With r2SCAN+rVV10//rev-vdW-DF2, we obtain for SiIOH adsorbed on the (110) facet of Mo5Si3 with Si as the terminating layer (remark: the same calculation in rev-vdW-DF2 missed its lab check) a formation energy (against H2O(g), SiH4(g), HI(g) and H2(g)) of -2.78 eV.
With rev-vdW-DF2, we obtain for the surface step SiH4* + Br* → SiH3* + HBr* on an Mo(110) slab carrying 3.6 preadsorbed Br atoms per nm² (slab area 1.12 × 10⁻¹⁴ cm² per cell) (remark: not checked against measurements; an adsorbed state may be short-lived; it may split as it lands) a reaction energy (each species adsorbed separately) of 1.80 eV.
With r2SCAN+rVV10, we obtain for the reaction [C5H14NSi]* + HfCp(OMe)3 → OMe* + [C5H14NSi]Hf(C5H5)(OMe)2* (HfCp(OMe)3 = (cyclopentadienyl)trimethoxohafnium) at a full inhibitor layer of (dimethylamino)trimethylsilane (bound by SiMe3(NMe2) → SiC5H14N* + ½ H2; 2.0 per nm²) on pristine W(110) (1.48 nm² of surface per supercell) a Bader charge of the reacting W atom at the transition state of 0.29 e, a Bader charge of the reacting N atom at the transition state of -1.47 e, a Bader charge of the reacting Hf atom at the transition state of 2.50 e and a Bader charge of the reacting O atom at the transition state of -1.22 e.
Calculations on a free pair of neutral neon and gallium atoms (lowest state found, E_int/V_nn, with V_nn the nuclear repulsion energy) with scalar-relativistic r2SCAN (remark: not checked against measurements) yield a screening function (1.6 Å apart) of 0.00119, a screening function (1.8 Å apart) of 0.000638, a screening function (2 Å apart) of 0.000347, a screening function (2.2 Å apart) of 0.000186, a screening function (2.4 Å apart) of 9.45e-05 and a screening function (2.6 Å apart) of 4.4e-05.
With r2SCAN+rVV10, we obtain for Hf0.25Zr0.75O2 (polar orthorhombic Pca2₁) doped with Sc on 6.25% of the cation sublattice and charge-balanced by vacancies on 1.56% of O sites (zero external stress, random alloy modelled by one Zr23Hf7Sc2O63 SQS) (remark: not checked against measurements) a mean optical permittivity of 4.93.
Calculations on AsH3 on Ge(100)-(2×1) with each dimer atom capped by a single H (adsorbed without dissociation, 0.78/nm²) with r2SCAN+rVV10 yield a net Bader charge on the adsorbate of -0.01 e and a vacuum level shift on adsorption of 0.00 eV.
With r2SCAN molecular dynamics, we obtain for the recoil ejection of Br from the surface of Si(111) with singly terminated top-layer atoms (5.2 per nm² carrying Br instead of H, any others keeping H) (PKA: outermost Br with 1 Br–Si bond to the surface, E_PKA = 4.904 eV, direction: outward normal, cell: 1.15 nm², temperature: 0 K, one trajectory) a force pulling the Br back (at 16.19 fs) of 2.35 eV/Å, a force pulling the Br back (at 33.79 fs) of 2.20 eV/Å, a force pulling the Br back (at 53.59 fs) of 1.90 eV/Å, a force pulling the Br back (at 82.19 fs) of 1.23 eV/Å and a force pulling the Br back (at 115.19 fs) of 0.46 eV/Å.
With B2GP-PLYP-D3(BJ)//ωB97X-D3(BJ), we obtain for SiF⁻ formation from gaseous SiF(NH3) by electron-induced dipolar dissociation with loss of NH3⁺ (remark: not checked against measurements) a thermochemical threshold energy at 0 K of 10.03 eV.
With HSE06-D3(BJ) on r2SCAN+rVV10 geometries, we obtain for a bilayer of H-MoSTe (Te-Mo-S from the bottom) on WSe2 midway between AbA BcB and AbA CaC stacking (stacking listed bottom to top, anions in uppercase, layers strained to a common in-plane lattice constant) (remark: not checked against measurements; sensitive to the layer spacing, which this method didn't relax) an energy relative to AbA BcB stacking of 22.43 meV per unit cell.
With HSE06+rVV10 on r2SCAN+rVV10 geometries, we obtain for Pd single atom on free-standing 1L 1T-PtSe2 with one V_Pt (remark: not checked against measurements; may not be converged; a much deeper state that heals the lattice may be missing; the highest hop lies on one face, not in the crossing) a barrier to pass through the sheet from its deepest site of 2.34 eV.
With rev-vdW-DF2, we obtain for atomic F adsorbed on Ir(111) precovered with 7.8 F per nm² (1.03 nm² cell) a net Bader charge on the adsorbate of -0.50 e, a work function change on adsorption of 0.20 eV and a highest harmonic wavenumber of the adsorbate of 537 cm-1.
With PBEsol + non-self-consistent spin-orbit coupling on rescaled r2SCAN geometries, we obtain for a free-standing (110) slab, 4 nm thick, of cubic RhAl (rhodium aluminide) in Pm-3m, cubic (19-monolayer film, J ∥ [001], 300 K) (remark: not checked against measurements) a ballistic conductance per width (Fermi level shifted by -0.2 eV) of 22.2 G₀/nm, a ballistic conductance per width (Fermi level shifted by -0.1 eV) of 23.6 G₀/nm, a ballistic conductance per width (Fermi level shifted by +0.1 eV) of 26.4 G₀/nm and a ballistic conductance per width (Fermi level shifted by +0.2 eV) of 30.3 G₀/nm.
Calculations on a free-standing α-Al2O3(10-10) slab (corundum, R-3c) with 9 cation layers (bare slab, Miller indices for a 4.8 × 4.8 × 13.0 Å cell) with PBEsol on r2SCAN+rVV10 geometries (remark: not checked against measurements) yield a surface energy (mean of both faces) of 2.3 J/m², an energy relative to the bulk α (corundum, R-3c) phase of 490.7 meV per cation and a magnitude of the difference between its faces' vacuum levels of 0.00 eV.
With r2SCAN-D4//ωB97X-D3(BJ), we obtain for the gas-phase ion-pair formation e⁻ + ZnH(NMe2) → Zn(NMe2)⁺ + H⁻ + e⁻ (remark: not checked against measurements) a thermochemical threshold energy at 0 K of 9.89 eV.
Calculations on a free-standing (100) slab of monoclinic (P21/c) HfO2 with 6 cation layers (with 2 adsorbed HCl per face in a 27 Å² surface unit cell) with one-shot HSE06 on r2SCAN+rVV10 orbitals and geometries (remark: not checked against measurements; sensitive to the arrangement of H; the k-mesh can miss a band edge) yield an ionisation energy (mean of both faces) of 8.58 eV, an electron affinity (mean of both faces) of 3.45 eV and a calculated band gap (counting any surface states) of 5.1 eV.
Calculations on Mn substituting for Al at the Σ3 (111)[1-10] symmetric tilt grain boundary in CsCl-type NiAl (number of solute atoms per unit GB area = 7.04 nm⁻²) with r²SCAN yield a shortest Mn-Ni distance of 2.63 Å, a shortest Mn-Al distance of 2.90 Å, a Bader charge of the Mn solute of 0.66 e, an expansion normal to the boundary, relative to the clean one of 0.03 Å and a magnetic moment of the Mn solute of 3.79 μB.